Simulation summary

Calculations on AuCaLaSi3 (space group Amm2) with rSCAN (remark: doubtful) yield an electronic DOS in a window of about ±0.4 eV centered on the Fermi energy of 0.356 states/eV per atom.